Simulation summary

reaction Ru(EtCp)(dmpd)* → Ru(EtCp)* + dmpd* on Ru(0001) precovered with 10.1 H per nm², 1.59 nm² cell, dmpd: 2,4-dimethylpentadienyl / rev-vdW-DF2 (remark: this method missed its lab check on clean surfaces' barriers; the search may have missed a lower arrangement of the layer; only an estimate, as no saddle converged; the clean surface's value is doubtful; further bonds break past the saddle) / ΔΔE_TS (covered − clean, each vs. gas phase): 0.10 eV